Computed values

1. niobium (Im-3m), F interstitial migration: PBEsol on rescaled r2SCAN geometries (remark: not checked against measurements) Em (3D diffusion, without ZPE) 0.53 eV, ZPE-corrected 3D migration barrier (ZPE from r2SCAN) 0.52 eV